Compound & Space group & Theory & Volume [Å³ per atom] \\
\hline
Ir₃Ru & Pm3̄m, no. 221 & rSCAN & 14.0 \\